Relaxed structures from a DFT study of the etch step (*Ge)SiH2(OH) + HCl(g) → *GeH + SiH2Cl(OH)(g) (HCl breaking the last Si-Ge back bond) on Ge(111), with one H on each top Ge atom

They can include metastable forms, forms that only their symmetry keeps from distorting, and reference structures, such as a clean host or a free molecule. Many lattices were held, and may come from another functional. Learned potentials proposed many of the starting structures, and made any amorphous part.

A slab (1 Cl, 54 Ge, 21 H, 1 O and 1 Si atoms), relaxed in r2SCAN+rVV10 with the first 27 atoms held:
78
Lattice="11.9997 0 0 -5.9999 10.3921 0 0 0 27.5" pbc="T T F"
H 0 0 6
H 4 0 6
H 8 0 6
H -2 3.464 6
H 2 3.464 6
H 6 3.464 6
H -4 6.928 6
H 0 6.928 6
H 4 6.928 6
Ge 0 0 7.541
Ge 4 0 7.541
Ge 8 0 7.541
Ge -2 3.464 7.541
Ge 2 3.464 7.541
Ge 6 3.464 7.541
Ge -4 6.928 7.541
Ge 0 6.928 7.541
Ge 4 6.928 7.541
Ge 0 2.309 8.358
Ge 4 2.309 8.358
Ge 8 2.309 8.358
Ge -2 5.773 8.358
Ge 2 5.773 8.358
Ge 6 5.773 8.358
Ge -4 9.237 8.358
Ge 0 9.237 8.358
Ge 4 9.237 8.358
Ge 0.001 2.311 10.796
Ge 4.001 2.31 10.794
Ge 7.998 2.31 10.79
Ge -1.998 5.773 10.797
Ge 2.001 5.77 10.797
Ge 5.998 5.773 10.797
Ge -4 9.239 10.796
Ge -0.001 9.239 10.794
Ge 4.001 9.238 10.795
Ge 2.003 1.156 11.612
Ge 6.001 1.155 11.612
Ge 9.999 1.156 11.607
Ge 0.003 4.618 11.624
Ge 4.002 4.616 11.62
Ge 8.001 4.617 11.609
Ge -1.998 8.083 11.612
Ge 2.001 8.082 11.607
Ge 6.002 8.082 11.62
Ge 9.991 1.161 14.048
Ge 7.999 4.613 14.049
Ge 2.028 8.079 14.05
Ge 2.011 1.162 14.056
Ge 5.998 1.154 14.055
Ge 0.005 4.611 14.07
Ge 4.002 4.63 14.065
Ge -2.002 8.087 14.056
Ge 6.004 8.072 14.067
Ge -0.001 0.007 14.809
Ge 6.001 3.462 14.847
Ge -3.988 6.915 14.845
Ge 0.01 6.934 14.818
Ge 2 10.389 14.842
Ge -2.002 3.465 14.852
Ge 2.009 3.465 14.86
Ge 4.016 6.928 14.897
Ge -1.997 10.391 14.854
H 11.966 0.055 16.37
H 2.009 3.445 16.407
H 6.016 3.454 16.396
H 9.999 3.461 16.402
H -3.978 6.893 16.391
H -0.006 6.952 16.38
H -1.995 10.389 16.404
H 2.005 10.389 16.392
Si 3.876 6.906 17.28
H 1.641 6.557 17.405
H -5.241 9.526 17.643
O 2.467 6.19 17.739
H 3.988 8.307 17.771
H 4.962 6.085 17.859
Cl -4.636 8.881 18.582

A slab (1 Cl, 54 Ge, 21 H, 1 O and 1 Si atoms), relaxed in r2SCAN+rVV10 with the first 27 atoms held:
78
Lattice="11.9997 0 0 -5.9999 10.3921 0 0 0 27.5" pbc="T T F"
H 0 0 6
H 4 0 6
H 8 0 6
H -2 3.464 6
H 2 3.464 6
H 6 3.464 6
H -4 6.928 6
H 0 6.928 6
H 4 6.928 6
Ge 0 0 7.541
Ge 4 0 7.541
Ge 8 0 7.541
Ge -2 3.464 7.541
Ge 2 3.464 7.541
Ge 6 3.464 7.541
Ge -4 6.928 7.541
Ge 0 6.928 7.541
Ge 4 6.928 7.541
Ge 0 2.309 8.358
Ge 4 2.309 8.358
Ge 8 2.309 8.358
Ge -2 5.773 8.358
Ge 2 5.773 8.358
Ge 6 5.773 8.358
Ge -4 9.237 8.358
Ge 0 9.237 8.358
Ge 4 9.237 8.358
Ge -0.004 2.311 10.797
Ge 4 2.309 10.792
Ge 8.001 2.31 10.794
Ge -1.998 5.772 10.796
Ge 1.997 5.776 10.8
Ge 6.001 5.774 10.794
Ge -4 9.241 10.791
Ge 0.003 9.237 10.798
Ge 3.994 9.238 10.799
Ge 2 1.157 11.608
Ge 6.002 1.155 11.609
Ge 9.999 1.155 11.621
Ge 0.001 4.618 11.625
Ge 4 4.618 11.605
Ge 8.002 4.618 11.612
Ge -2 8.083 11.604
Ge 2 8.081 11.638
Ge 6.001 8.085 11.604
Ge 2.001 1.159 14.048
Ge 6.003 1.156 14.05
Ge 4.004 4.618 14.046
Ge -2.002 8.089 14.043
Ge 6.005 8.089 14.046
Ge 10.001 1.154 14.067
Ge -0.001 4.615 14.07
Ge 8.003 4.618 14.055
Ge 2.007 8.081 14.092
Ge 0.009 0.002 14.843
Ge 4.002 0.004 14.832
Ge 2.008 3.466 14.845
Ge 6.002 3.464 14.838
Ge -3.997 6.93 14.833
Ge -0.012 6.931 14.838
Ge 4.023 6.921 14.832
Ge 7.998 0.005 14.856
Ge 9.999 3.463 14.857
H 0.035 0.009 16.39
H 7.977 0.021 16.406
H 2.016 3.454 16.394
H 5.998 3.465 16.389
H 9.996 3.463 16.407
H -3.992 6.936 16.384
H -0.077 6.93 16.388
H 4.089 6.887 16.367
H -1.994 10.387 16.384
H 1.289 7.679 18.005
O 2.026 7.072 18.115
Cl 4.153 9.222 18.526
H 4.242 6.379 18.997
Si 3.257 7.466 19.11
H 2.805 7.679 20.5

A slab (1 Cl, 54 Ge, 21 H, 1 O and 1 Si atoms), relaxed in r2SCAN+rVV10 with the first 27 atoms held:
78
Lattice="11.9997 0 0 -5.9999 10.3921 0 0 0 27.5" pbc="T T F"
H 0 0 6
H 4 0 6
H 8 0 6
H -2 3.464 6
H 2 3.464 6
H 6 3.464 6
H -4 6.928 6
H 0 6.928 6
H 4 6.928 6
Ge 0 0 7.541
Ge 4 0 7.541
Ge 8 0 7.541
Ge -2 3.464 7.541
Ge 2 3.464 7.541
Ge 6 3.464 7.541
Ge -4 6.928 7.541
Ge 0 6.928 7.541
Ge 4 6.928 7.541
Ge 0 2.309 8.358
Ge 4 2.309 8.358
Ge 8 2.309 8.358
Ge -2 5.773 8.358
Ge 2 5.773 8.358
Ge 6 5.773 8.358
Ge -4 9.237 8.358
Ge 0 9.237 8.358
Ge 4 9.237 8.358
Ge 0.002 2.308 10.796
Ge 4 2.305 10.795
Ge 8 2.305 10.794
Ge -1.997 5.773 10.794
Ge 1.999 5.774 10.793
Ge 6 5.777 10.794
Ge -3.999 9.237 10.796
Ge 0 9.24 10.796
Ge 4.006 9.237 10.795
Ge 2.001 1.152 11.62
Ge 6.001 1.156 11.625
Ge 10.002 1.153 11.612
Ge 0.003 4.616 11.615
Ge 4.001 4.615 11.602
Ge 8.001 4.615 11.601
Ge -1.997 8.082 11.613
Ge 2.003 8.083 11.605
Ge 6.006 8.083 11.624
Ge 3.993 4.623 14.043
Ge 8.009 4.62 14.039
Ge 2.001 8.08 14.046
Ge 1.996 1.147 14.063
Ge 5.996 1.145 14.074
Ge 10.002 1.15 14.054
Ge 0.001 4.614 14.059
Ge -1.994 8.081 14.056
Ge 6.002 8.08 14.071
Ge 2.003 3.457 14.844
Ge 6.003 3.472 14.822
Ge 9.999 3.458 14.84
Ge -3.988 6.919 14.838
Ge 0.008 6.923 14.839
Ge 2.006 10.387 14.848
Ge 3.997 6.926 14.858
Ge -2.007 10.386 14.858
Ge 5.995 10.391 14.86
H 11.988 0.012 16.405
H 2.012 3.458 16.394
H 6.006 3.505 16.384
H 9.992 3.462 16.39
H -3.953 6.88 16.384
H 0.033 6.922 16.389
H -2.002 10.379 16.407
H 2.012 10.379 16.398
Si 4.003 6.852 17.235
H 5.778 5.431 17.457
H 2.883 6.002 17.715
O 5.46 6.274 17.8
H 3.897 8.206 17.823
H 6.605 7.574 18.338
Cl -4.741 8.653 18.668

A slab (1 Cl, 54 Ge, 21 H, 1 O and 1 Si atoms), relaxed in r2SCAN+rVV10 with the first 27 atoms held:
78
Lattice="11.9997 0 0 -5.9999 10.3921 0 0 0 27.5" pbc="T T F"
H 0 0 6
H 4 0 6
H 8 0 6
H -2 3.464 6
H 2 3.464 6
H 6 3.464 6
H -4 6.928 6
H 0 6.928 6
H 4 6.928 6
Ge 0 0 7.541
Ge 4 0 7.541
Ge 8 0 7.541
Ge -2 3.464 7.541
Ge 2 3.464 7.541
Ge 6 3.464 7.541
Ge -4 6.928 7.541
Ge 0 6.928 7.541
Ge 4 6.928 7.541
Ge 0 2.309 8.358
Ge 4 2.309 8.358
Ge 8 2.309 8.358
Ge -2 5.773 8.358
Ge 2 5.773 8.358
Ge 6 5.773 8.358
Ge -4 9.237 8.358
Ge 0 9.237 8.358
Ge 4 9.237 8.358
Ge 0.001 2.314 10.794
Ge 4.004 2.314 10.792
Ge 7.996 2.309 10.792
Ge -2 5.771 10.795
Ge 2.002 5.778 10.795
Ge 6 5.776 10.797
Ge -4 9.235 10.795
Ge 0.002 9.237 10.795
Ge 4.003 9.236 10.796
Ge 2.005 1.156 11.598
Ge 6 1.152 11.615
Ge 9.999 1.155 11.604
Ge 0.005 4.621 11.615
Ge 4.001 4.621 11.616
Ge 7.999 4.616 11.611
Ge -1.997 8.081 11.61
Ge 2.004 8.084 11.617
Ge 6.003 8.082 11.626
Ge 2.021 1.164 14.037
Ge 9.986 1.163 14.045
Ge 6.008 1.154 14.058
Ge 0.005 4.62 14.059
Ge 4.007 4.63 14.06
Ge 8.001 4.615 14.053
Ge -1.991 8.08 14.053
Ge 2.02 8.075 14.06
Ge 5.998 8.067 14.075
Ge 0.006 0.014 14.784
Ge -1.994 3.466 14.844
Ge 2.01 3.465 14.842
Ge 6.004 3.461 14.849
Ge -3.985 6.92 14.844
Ge 0.012 6.93 14.843
Ge -1.991 10.388 14.839
Ge 2.005 10.383 14.85
Ge 4.004 6.924 14.904
H 3.997 -0.001 16.389
H 8.013 -0.001 16.398
H -0.007 0.091 16.35
H 2.01 3.44 16.393
H -1.993 3.454 16.394
H 6.016 3.452 16.399
H -3.975 6.9 16.393
H -0.001 6.928 16.393
Si 3.972 6.851 17.29
H -5.071 9.826 17.471
H 5.013 5.889 17.743
H 2.633 6.366 17.703
O 4.199 8.338 17.951
H 5.09 8.546 18.262
Cl -4.654 9.177 18.519

A slab (1 Cl, 54 Ge, 21 H, 1 O and 1 Si atoms), relaxed in r2SCAN+rVV10 with the first 27 atoms held:
78
Lattice="11.9997 0 0 -5.9999 10.3921 0 0 0 27.5" pbc="T T F"
H 0 0 6
H 4 0 6
H 8 0 6
H -2 3.464 6
H 2 3.464 6
H 6 3.464 6
H -4 6.928 6
H 0 6.928 6
H 4 6.928 6
Ge 0 0 7.541
Ge 4 0 7.541
Ge 8 0 7.541
Ge -2 3.464 7.541
Ge 2 3.464 7.541
Ge 6 3.464 7.541
Ge -4 6.928 7.541
Ge 0 6.928 7.541
Ge 4 6.928 7.541
Ge 0 2.309 8.358
Ge 4 2.309 8.358
Ge 8 2.309 8.358
Ge -2 5.773 8.358
Ge 2 5.773 8.358
Ge 6 5.773 8.358
Ge -4 9.237 8.358
Ge 0 9.237 8.358
Ge 4 9.237 8.358
Ge 0.002 2.313 10.796
Ge 4.001 2.314 10.795
Ge 7.996 2.306 10.792
Ge -2 5.771 10.796
Ge 2.002 5.773 10.796
Ge 5.999 5.772 10.796
Ge -4 9.239 10.795
Ge -0.002 9.237 10.794
Ge 4.003 9.238 10.793
Ge 2.004 1.156 11.611
Ge 5.999 1.152 11.614
Ge 10 1.156 11.607
Ge 0.004 4.62 11.621
Ge 4.001 4.619 11.622
Ge 8 4.613 11.608
Ge -2 8.081 11.613
Ge 2.002 8.083 11.604
Ge 6.003 8.081 11.615
Ge 9.991 1.162 14.048
Ge 7.997 4.614 14.049
Ge 2.027 8.079 14.045
Ge 2.012 1.163 14.053
Ge 5.998 1.154 14.057
Ge 0.005 4.613 14.067
Ge 4.001 4.628 14.066
Ge -2.002 8.087 14.058
Ge 6.002 8.072 14.061
Ge 0.001 0.006 14.804
Ge -2.001 3.467 14.847
Ge -3.991 6.916 14.844
Ge 0.013 6.934 14.82
Ge 2.002 10.387 14.841
Ge 4.003 0 14.855
Ge 2.008 3.464 14.859
Ge 6.001 3.462 14.85
Ge 4.013 6.927 14.889
H 4.008 0.002 16.403
H 11.971 0.048 16.365
H 2.006 3.44 16.407
H 6.016 3.456 16.4
H 9.996 3.458 16.397
H 0.008 6.945 16.381
H 8.009 6.895 16.39
H 2.01 10.385 16.392
Si 3.917 6.939 17.271
H 1.689 6.563 17.444
H -4.984 9.688 17.568
H 4.042 8.35 17.729
H 5.023 6.136 17.838
O 2.525 6.229 17.788
Cl -4.31 9.116 18.507

A slab (1 Cl, 54 Ge, 21 H, 1 O and 1 Si atoms), relaxed in r2SCAN+rVV10 with the first 27 atoms held:
78
Lattice="11.9997 0 0 -5.9999 10.3921 0 0 0 27.5" pbc="T T F"
H 0 0 6
H 4 0 6
H 8 0 6
H -2 3.464 6
H 2 3.464 6
H 6 3.464 6
H -4 6.928 6
H 0 6.928 6
H 4 6.928 6
Ge 0 0 7.541
Ge 4 0 7.541
Ge 8 0 7.541
Ge -2 3.464 7.541
Ge 2 3.464 7.541
Ge 6 3.464 7.541
Ge -4 6.928 7.541
Ge 0 6.928 7.541
Ge 4 6.928 7.541
Ge 0 2.309 8.358
Ge 4 2.309 8.358
Ge 8 2.309 8.358
Ge -2 5.773 8.358
Ge 2 5.773 8.358
Ge 6 5.773 8.358
Ge -4 9.237 8.358
Ge 0 9.237 8.358
Ge 4 9.237 8.358
Ge 0.001 2.31 10.795
Ge 3.999 2.312 10.795
Ge 7.998 2.305 10.793
Ge -1.998 5.771 10.795
Ge 2.003 5.772 10.794
Ge 6 5.774 10.795
Ge -3.997 9.241 10.795
Ge 0 9.239 10.793
Ge 4.004 9.24 10.793
Ge 2.003 1.156 11.616
Ge 5.998 1.153 11.615
Ge 10.001 1.155 11.613
Ge 0.004 4.618 11.615
Ge 4.002 4.618 11.619
Ge 8.001 4.614 11.605
Ge -1.996 8.081 11.614
Ge 2.003 8.083 11.599
Ge 6.005 8.083 11.611
Ge 8.001 4.61 14.045
Ge 2.018 8.08 14.039
Ge 5.999 1.148 14.059
Ge 2.001 1.151 14.06
Ge 10.002 1.151 14.055
Ge 0.004 4.605 14.061
Ge 4.002 4.62 14.064
Ge -2.001 8.083 14.061
Ge 6.004 8.085 14.055
Ge 0.001 0 14.849
Ge 6.004 3.459 14.847
Ge 9.998 3.459 14.845
Ge 0.012 6.924 14.82
Ge 8.002 6.915 14.834
Ge 2.004 10.386 14.84
Ge 2.008 3.457 14.856
Ge 4.013 6.927 14.861
Ge -2 10.388 14.854
H -0.004 0.007 16.396
H 2.006 3.452 16.404
H 6.016 3.46 16.398
H 9.998 3.46 16.395
H 0.026 6.931 16.381
H 8.011 6.889 16.383
H -1.996 10.383 16.403
H 2.004 10.38 16.39
Si 3.919 7.004 17.235
H 1.75 6.404 17.466
H 3.935 8.431 17.659
O 2.618 6.184 17.819
H 5.111 6.337 17.827
H 6.661 7.714 18.515
Cl -4.683 8.787 18.762
